When ZrNbN2 (space group P-6m2, No. 187) (-1.5% biaxial strain parallel to (0001)) is calculated with SevenNet-l3i5 (machine-learned potential), the softest optical mode frequency at q = 0 (negative if unstable) is 160.3 cm-1.

We ran DFT (PBEsol) on Ta6AlSb (space group Pm-3, No. 200) and found that its N(E) within ~0.2 eV of E_F is 1.156 states/eV per atom.

When W4Cr (space group R-3m) (-1% biaxial strain in the (11-20) plane) is calculated with DFT (PBEsol), the N(E) within ~0.2 eV of E_F is 0.544 states/eV per atom, the strain-induced change in total energy is 5.093 meV/atom and the mean in-plane stress σ_∥ (positive = tensile) is -5.493 GPa.

When ordered In0.8Ga0.2P (space group Cm, No. 8) (+3% biaxial strain parallel to (010)) is calculated with DFT-LDA, the V/N is 24.7 Å3/atom.